Within LAK with a full core hole on r²SCAN geometries, an O atom (neighbours In at 2.16 Å (which has 5 O), In at 2.19 Å (6 O), In at 2.25 Å (6 O), In at 2.26 Å (6 O)) in amorphous 5:1:6 indium-gallium-zinc oxide (defect-free, quenched sample 6, 1 eV broadening, energy scale calibrated to ZnO's measured peak) (remark: not checked against measurements; a learned potential made the glass) is found to have an O K-edge absorption intensity at the top of peak 1 of 2 (as a cross section) of 1.08 Mb and an O K-edge XANES peak height (absolute cross section, 2nd of 2 peaks) of 1.10 Mb.
The reaction N(surface) + 3 HF(g) → 3 F(surface) + NH3(g) on AlN(0001), with three F for every four top Al atoms, after replacing 3.0 N per nm² by 3 F each (1.00 nm² cell) was studied in HSE06//r²SCAN+rVV10 (remark: not checked against measurements; a rebuilt layer, which a real surface needn't reach; the polar slab has an unscreened field), where its ΔEr averaged over coverage from 0 to this value equals -4.16 eV and its average reaction energy from 2.0 per nm² to this coverage equals -4.23 eV.
the ligand substitution [Ga(H₂O)₆]³⁺ + C₆H₁₂NO₄⁻ → [Ga(C₆H₁₂NO₄)(H₂O)₂]²⁺ + 4 H₂O in water (ligand, in any protonation state: bicinate) was studied in r²SCAN-D4/SMD//B3LYP-D4 with 12 explicit outer waters (remark: the same calculation in ωB97M-V/SMD missed its lab check; the method's mean absolute error on like measurements is 2.9 log units), where its binding constant expressed as log10 K at 25 °C equals 12.2.
Within HSE06 on r²SCAN+rVV10 geometries, antipolar orthorhombic (Pbca) Hf0.5Zr0.5O2 with Al on 6.25% of the cation sites and H on 3.12% of the anion sites (stress-free, one quasi-random Hf15Zr15Al2O62H2 cell) (remark: not checked against measurements) is found to have a calculated Eg (counting any defect levels) of 5.38 eV.
Within r²SCAN, a normal Si-Si bond with an extra F atom near the interface of SiO₂ on the (001) face of Si₀.₇₅Ge₀.₂₅ strained to Si (1.5 Å into the Si0.75Ge0.25 from interface 1) (remark: one site in one model; shallow levels aren't counted; the passivant doesn't stay bonded at the defect; the defect moves or rebonds away from this site; its depth differs with its charge) is found to have a stable charge state at the VBM of Si₀.₇₅Ge₀.₂₅ of 0.00 e and a q(EF = E_CBM), Si₀.₇₅Ge₀.₂₅ of -1 e.
Within RPBE//rev-vdW-DF2, CH₃CH(CH₃)OH* → CH₃C(CH₃)OH* + H* on EtCp-precovered Ir(111) (1.9 EtCp/nm²) (1.61 nm² cell) is found to have an activation energy from the adsorbed reactant of 1.02 eV.
Within r²SCAN ΔSCF on r²SCAN+rVV10 geometries, a Zr atom (in C4H14N2OZr; bonded to O and 2 N, and to 3 O of the surface) of the adsorbed product of the step O-Zr(NMe2)3* + H2O → O-Zr(NMe2)2(OH)* + HNMe2 (earlier: Zr(NMe2)4 binds at O-H and loses NMe2 as HNMe2) on non-crystalline Ta₂O₅ carrying 4.7 OH per nm² of surface (coverage 0.79 per nm²) (remark: its lab check passed, but had no case like this; one small patch, and a learned potential made the glass; the surface is metastable, as it has a lower form; one NMe2 had taken a further hydrogen beforehand, which the equation doesn't show; its calibration, in a metal, may not carry over; the product may have lower forms; less sure for a transition metal in a compound) is found to have a Zr 3d5/2 core ionization energy (relative to the vacuum level of the surface with no adsorbate, calibrated using one experimental peak) of 186.48 eV.
Within r²SCAN, an O atom (bonded to 1 Ga and 3 Zn; 3.64 Å from the defect) at interstitial H (charge +1; as a hydroxyl; nearest metals Ga at 2.5 Å, Zn at 2.6 Å, Zn at 2.9 Å, Zn at 2.9 Å and Zn at 3.0 Å) in amorphous Ga-Zn oxide (Ga:Zn = 1:5) (remark: not checked against measurements; a learned potential made the glass; without the cell's charged background, about 0.2 eV higher per unit of positive charge; with the core hole its sign may differ) is found to have a ΔEB(O 1s, initial state) with respect to the pristine-film O average of 0.56 eV and an O 1s binding energy shift without final-state effects, relative to the same atom in the absence of the defect of 0.34 eV.
Interstitial O at the 1/2⟨111⟩ screw dislocation in columbium in Im-3m, #229 (Burgers vector 1/2⟨111⟩, line along ⟨111⟩, one defect per 8.5 Å of line) was studied in GGA-PBEsol, where its nearest-neighbor distance of O in the bulk equals 2.03 Å and its Löwdin charge of O in the bulk equals -0.52 e.
single Cl atom adsorbed on θ-CuAl₂(001) (Al termination) bearing 5.5 preadsorbed Cu per nm² (1.46 nm² cell) was studied in rev-vdW-DF2 (remark: the layer has a lower arrangement that the search missed), where its minimum bond length from adsorbed-species chlorine to surface aluminum equals 2.15 Å.
α-cristobalite SiO2(101) with 4.9 F per nm², after replacing 1.8 O per nm² by 2 F each (1.63 nm² cell) was studied in RPBE//r²SCAN+rVV10, where its modification-induced vacuum level shift, measured against the potential deep inside the slab equals 0.09 eV.
Within rev-vdW-DF2, Al(CH3)3 adsorbed on Al-terminated RuAl(100) precovered with 2.5 Me-amd per nm² (1.61 nm² cell, Me-amd: N,N'-dimethylacetamidinate) (remark: this method missed its lab check on clean surfaces) is found to have a surface binding energy of the adsorbate, Eb (negative if bound) of -1.01 eV.
P(O) in hafnium(IV) silicate in I4₁/amd, #141 was studied in r²SCAN, where its P–O nearest-neighbour bond length for charge +7 equals 1.50 Å and its Δr(P) from the lattice site, q = +7 equals 1.46 Å.
Within RPBE ΔSCF on r²SCAN+rVV10 geometries, a surface Cu atom (bonded to H and 7 Cu; level with the adsorbate-free surface's top heavy atom; one of 2 alike) beside the adsorbed product of the step H2 → H* + H* (H2 dissociates at a bond to H) on adsorbate-free Cu(110) (coverage 0.93 per nm²) (remark: the product may have lower forms) is found to have a Cu 2p3/2 BE (vs. EF, one-point calibration to experiment) of 932.61 eV and a binding energy offset of the copper 2p3/2 photoemission peak from the substrate's own peak of -0.20 eV.
As on O's site in alpha-Al2O3 in R-3c (net spin 0 μB at charge +1 and 1 μB at charge 0) was studied in HSE (remark: a lower electronic state was found; one vibration describes it poorly; such barriers missed their lab check, and real ones can be far lower), where its classical thermal barrier for electron capture from the 1D configuration-coordinate model, starting charge state +1 equals 0.62 eV and its nonradiative electron capture barrier in the Marcus approximation, charge state +1 before capture equals 0.58 eV.
Within HSE, Rh on Ge's site in rutile GeO2 in P42/mnm (charge 0, spin 1/2, about D2h symmetry, nucleus: O with 2 Ge at 1.88 Å and 1 Rh at 1.93 Å, 1.93 Å from the atom with the most spin, mean of 2 alike) is found to have a ¹⁷O HFC principal value Aii (lowest in magnitude) of 7.73 MHz, a ¹⁷O principal hyperfine coupling constant (middle by magnitude) of 8.64 MHz, a largest-magnitude principal value of the ¹⁷O hyperfine tensor of -38.3 MHz and a core spin-polarisation contribution to A_iso(¹⁷O) of 12.3 MHz.
Feᵢ in 2H-molybdenum(IV) selenide was studied in r²SCAN+rVV10 with HSE06 band edges (remark: a lower state may be missing; a charge may not be stable), where its max. stable charge state q equals 2 e.
Within r²SCAN, vacancy-compensated Y-doped Pca2₁ ZrO₂, Y on 12.5% of cation sites and vacancies on 3.12% of O sites (clamped to the polar phase's (001) plane at +2% biaxial strain, in its own lowest orientation, one quasi-random Zr28Y4O62 cell) (remark: not checked against measurements) is found to have a shortest edge length of the pseudo-cubic unit cell of 5.058 Å, a middle pseudocubic lattice parameter of 5.215 Å and a largest pseudocubic lattice parameter of 5.404 Å.
Within r²SCAN+rVV10, a bilayer of boron phosphide on MoSSe (Se-Mo-S from the bottom) with its upper layer shifted 5/12 of the cell's long diagonal from AbA Ac stacking (sites lettered from the bottom, anions in capitals, strained to a common lattice, AbA Ba is at 1/3) (remark: not checked against measurements) is found to have a stacking energy relative to AbA Ba of 0.20 meV per unit cell, a vertical separation between the closest atomic planes of neighboring layers of 3.519 Å and an electrostatic potential jump from the vacuum below to the vacuum above of -616.9 mV.
the reaction SiH3N(CH3)2* → SiH2N(CH3)2* + H* on Co/Si-terminated CoSi2(110) was studied in harmonic transition-state theory on RPBE//rev-vdW-DF2 (remark: it probably has a faster way to split; DFT didn't follow the whole path), where its lg(k_rev/s⁻¹) at 300 °C, site-normalised, unit coverages equals 6.6 and its log10 of the reaction probability per gas-surface collision at 300 °C equals -8.0.
Within optB88-vdW//rev-vdW-DF2, the reaction CH₂C(C)CH₂* → CH₂C(C)CH* + H* on Al-terminated D023-ZrAl₃(110) (remark: the same calculation in rev-vdW-DF2 missed its lab check) is found to have an activation energy from the adsorbed reactant of 1.36 eV.
The (Be(Ga) + S(O)) complex in beta-gallium sesquioxide in C2/m, #12 (charge +3, on the O site with 4 Ga at 1.87 to 2.07 Å and the Ga site with 6 O at 1.94 to 2.07 Å, atom: Be with 3 O at 1.58 to 1.65 Å and 1 S at 2.12 Å, part of the defect) was studied in PBEsol ΔSCF on r²SCAN geometries (remark: such values missed their lab check, which had only other elements), where its Be 1s core-level binding energy shift relative to substitutional Be on the Ga site in charge state -1 equals 1.61 eV.
the 8-formula-unit CaTiO₃ perovskite supercell with 2 Bi substituted for Ca and 2 Sc for Ti (one quasi-random cell, stress-free) was studied in r²SCAN+rVV10 (remark: not checked against measurements; the perovskite cell's tilts and polarity may come from its cation order), where its E − 0.75 E(perovskite CaTiO₃) − 0.25 E(perovskite BiScO₃) equals 94.0 meV per formula unit.
Within r²SCAN with a full core hole, an O atom (neighbours Zn at 1.94 Å (which has 4 O), Zn at 1.95 Å (4 O), Zn at 2.09 Å (5 O), In at 2.15 Å (5 O)) in amorphous In-Zn oxide (In:Zn = 1:5) (defect-free, quenched sample 4, 1 eV broadening, energy scale calibrated to ZnO's measured peak) (remark: such values missed their lab check; a learned potential made the glass) is found to have an oxygen K-edge photoabsorption onset (defined by σ reaching 0.25 Mb) of 531.65 eV, an E_centroid (O K-edge XAS, 528–548 eV) of 538.62 eV, an O K-edge XANES peak energy (peak 1 of 2) of 534.5 eV and an O K-edge absorption peak energy (2nd of 2 peaks) of 538.4 eV.
the aqueous cleavage of the Si-O bond of Si(OH)3-OH by acetic acid (3 further explicit waters, etchant at 1 mol/L, associative path) was studied in ωB97M-V/SMD//B3LYP-D4 (remark: this method missed its lab check; rough, as its top isn't a saddle), where its base-10 logarithm of the per-bond Eyring rate in s⁻¹ at 25 °C and an etchant concentration of 1 mol L⁻¹ equals 0.6 and its base-10 logarithm of the second-order rate constant per bond in L/(mol·s) from the Eyring equation at 25 °C and infinite dilution equals 0.6.
Within TASK, a near-interface O vacancy complexed with 2 H atoms at HfO₂/Ge(001) (0.4 Å into the amorphous HfO2 from interface 1, the upper (001) face of Ge against HfO2) (remark: one site in one model; one charge is only metastable; the passivant doesn't stay bonded at the defect; includes a wider rearrangement of the stack; an unsure charge correction; the same calculation in HSE06 missed its lab check) is found to have an ε(+4/+3) − E_VBM, Ge of -0.10 eV and an ε(+4/+2) − E_VBM, Ge of -0.43 eV.
Within RPBE on rescaled rev-vdW-DF2 geometries, O in-diffusion at Si/Ti-terminated TiSi(210) (axes b < c < a, the most weakly bound atom of an adsorbed layer of 10.3 O atoms/nm² (10 per cell), with the others left on the surface, from its most stable site up to 2.15 Å deep to that 2.15 to 4.3 Å deep) (remark: not checked against measurements) is found to have an overall classical barrier height (ZPE excluded) of 2.79 eV.
O loss from MoO₂Cl₂* to give MoOCl₂* and O* on the Si-terminated (112) facet of tetragonal-phase MoSi₂ already carrying 7.3 H adatoms per nm² (1.24 nm² cell) was studied in harmonic transition-state theory on r²SCAN+rVV10//rev-vdW-DF2 (remark: the same calculation in rev-vdW-DF2 missed its lab check on clean surfaces' barriers; the surface itself rearranges; the layer rearranges into a higher form than its reference, and a lower one may exist; may be too fast, as any rise to the separated fragments isn't counted), where its decadic logarithm of the reactive sticking coefficient at 300 °C in the absence of blocking by the layer equals 0.0.
aqueous complex formation ([Ge(H₂O)₄]^2+ + H₃SiO₄^- = [Ge(H₃SiO₄)(H₂O)₂]^+ + 2 H₂O) (ligand, in any protonation state: silicate) was studied in ωB97M-V/SMD//B3LYP-D4 with 12 explicit outer waters (remark: this method missed its lab check; the method's mean absolute error on like measurements is 2.5 log units; a structure keeps a stray imaginary mode), where its binding constant expressed as log10 K at 25 °C equals 9.9 and its ΔG°_rxn(25 °C) equals -56.3 kJ mol⁻¹.
The (N(O) + Cuᵢ) complex in monoclinic hafnium(IV) oxide in P2₁/c, #14 (charge -1, spin 1/2, on the O site with 4 Hf at a mean 2.20 Å, about C1 symmetry, nucleus: Hf with 7 O at 2.09 to 2.24 Å and 1 Cu at 2.72 Å, 2.72 Å from the atom with the most spin) was studied in PBEsol on HSE06 geometries (remark: this charge is never the stable one), where its spin density integrated over the atom's Voronoi cell equals 0.092 electrons.
Within r²SCAN, an O atom (bonded to 3 In; 3.71 Å from the defect) at interstitial H (charge -1; as H on metal; nearest metals Zn at 1.7 Å, In at 1.8 Å, Ga at 2.8 Å, In at 3.3 Å and In at 3.4 Å) in amorphous 4:1:1 indium-gallium-zinc oxide (remark: such values missed their lab check; a learned potential made the glass; usually not the lowest form at this charge) is found to have a C_Q(¹⁷O) of 4.49 MHz and an asymmetry ηQ of the quadrupole coupling tensor of 0.33.
Within r²SCAN ΔSCF on r²SCAN+rVV10 geometries, a C atom (in C6H18HfN3; bonded to 3 H and N; C-N 1.44 Å) of the adsorbed product of the step Hf(NMe2)4 → Hf(NMe2)3* + NMe2* on bare Ta(110) (coverage 0.81 per nm²) (remark: its lab check passed, but had no case like this; the product may have lower forms; the hole is probably overscreened in this small cell; a charge-transfer final state, so the main line may lie higher) is found to have a C 1s BE (vs. EF, one-point calibration to experiment) of 285.78 eV.